formula & system & functional & result \\
\hline
first transition state in the aqueous oxidation of the Si-Si bond of Si(SiH3)3-SiH3 (a cluster model of silicon) by H2O2 with HF & 3 further explicit waters, etchant at 1 mol/L, its parts already together, multistep oxidation; at this point: Si-F forms and 2 H transfers & ωB97M-V/SMD//B3LYP-D4 & Si–Si(leaving group) Wiberg bond index 0.82; charge of the central Si in Knizia's intrinsic atomic orbital scheme -0.26 e; leaving Si atom charge (IAO) 0.66 e \\
intermediate in the aqueous oxidation of the Si-Si bond of SiHF-Si on an edge of a ten-atom cage cut from silicon and capped with H, as on a (100) face (a cluster model of silicon) by H2O2 with HF & 3 further explicit waters, etchant at 1 mol/L, its parts already together, multistep oxidation; at this point: adduct & ωB97M-V/SMD//B3LYP-D4 & Si–Si(leaving group) Wiberg bond index 0.91; charge of the central Si in Knizia's intrinsic atomic orbital scheme 0.81 e; leaving Si atom charge (IAO) -0.01 e; Wiberg bond order (WBO) of the new silicon–oxygen bond 0.39 \\
fourth transition state in the aqueous oxidation of the Si-Si bond of SiF3-SiH3 (a cluster model of silicon) by HO2⁻ & 3 further explicit waters, etchant at 1 mol/L, multistep oxidation; at this point: Si-O forms, Si-Si breaks, O-O breaks and H transfer & ωB97M-V/SMD//B3LYP-D4 & Si–Si(leaving group) Wiberg bond index 0.63; charge of the central Si in Knizia's intrinsic atomic orbital scheme 1.77 e; leaving Si atom charge (IAO) 0.30 e \\
transition state in the aqueous oxidation of the Si-Si bond of SiH-Si at a corner of a ten-atom cage cut from silicon and capped with H, as on a (111) face (a cluster model of silicon) by H2O2 with HF & 3 further explicit waters, etchant at 1 mol/L, its parts already together, one-step oxidation; at this point: 2 Si-O bonds form, Si-Si breaks, O-O breaks and 4 H transfers & ωB97M-V/SMD//B3LYP-D4 & Si–Si(leaving group) Wiberg bond index 0.70; charge of the central Si in Knizia's intrinsic atomic orbital scheme 0.00 e; leaving Si atom charge (IAO) 0.61 e; Si-O Wiberg bond order (forming bond) 0.17 \\
the second transition state in the aqueous oxidation of the Si-Si bond of SiF3-SiH2PH2 (a cluster model of phosphorus-doped silicon) by peracetic acid & 3 further explicit waters, etchant at 1 mol/L, multistep oxidation; at this point: 2 Si-O bonds form, Si-Si breaks and O-O breaks & ωB97M-V/SMD//B3LYP-D4 & Si–Si(leaving group) Wiberg bond index 0.66; charge of the central Si in Knizia's intrinsic atomic orbital scheme 1.75 e; leaving Si atom charge (IAO) 0.34 e; Si-O Wiberg bond order (forming bond) 0.05 \\
first intermediate in the aqueous cleavage of the Si-Si bond of SiH(SiH$_3$)(OH)-SiH$_3$ (a cluster model of silicon) by NH$_2$O⁻ & 3 further explicit waters, etchant at 1 mol/L, associative path; at this point: adduct & ωB97M-V/SMD//B3LYP-D4 & Si–Si(leaving group) Wiberg bond index 0.92; charge of the central Si in Knizia's intrinsic atomic orbital scheme 0.74 e; leaving Si atom charge (IAO) 0.32 e \\